{"formula": "N_O in low-density a-InGaZnO₄ (5.24 g/cm³)", "case": "at an O site originally bonded to Zn at 2.02 Å, Zn at 2.04 Å, In at 2.22 Å, In at 2.23 Å", "xc": "DD-PBE0", "remark": "a learned potential made the glass; not checked against measurements, and a related check on crystals missed; a single hole may be bound too weakly; one site in one model", "(0/−) acceptor level below the conduction band [eV]": 1.78, "(0/−) acceptor level above the valence band [eV]": 2.12}
{"formula": "one N atom replacing one O atom in amorphous In-Ga-Zn oxide (In:Ga:Zn atomic ratio 5:1:3)", "case": "at an O site originally bonded to Ga at 1.79 Å, Zn at 1.88 Å, In at 2.10 Å", "xc": "HSE06", "remark": "a learned potential made the glass; not checked against measurements, and a related check on crystals missed; a single hole may be bound too weakly; one site in one model", "(+/0) donor level below the conduction band [eV]": -0.01, "(0/−) acceptor level below the conduction band [eV]": -0.12, "(+/0) donor level above the valence band [eV]": 2.07, "(0/−) acceptor level above the valence band [eV]": 2.17}
{"formula": "N on O's site in amorphous In-Zn oxide (In:Zn = 5:1)", "case": "at an O site originally bonded to Zn at 2.07 Å, In at 2.16 Å, In at 2.19 Å, In at 2.33 Å", "xc": "HISS", "remark": "a learned potential made the glass; not checked against measurements, and a related check on crystals missed; one site in one model; includes a lasting rearrangement of the glass", "(+/−) transition level below the conduction band [eV]": 0.84, "(+/−) transition level above the valence band [eV]": 1.96}
{"formula": "molecular O₂ at an interstitial site in a-In-Ga-O (In:Ga atomic ratio 3:1)", "case": "at a site beside a void where it rests at charge 0 as a triplet O2 molecule, with O bonded to no metal, and O bonded to In at 2.49 Å", "xc": "HSE06", "remark": "a learned potential made the glass; not checked against measurements, and a related check on crystals missed; one site in one model", "(0/2−) transition level below the conduction band [eV]": 0.10, "(0/−) acceptor level below the conduction band [eV]": 0.28, "(−/2−) double acceptor level below the conduction band [eV]": -0.07}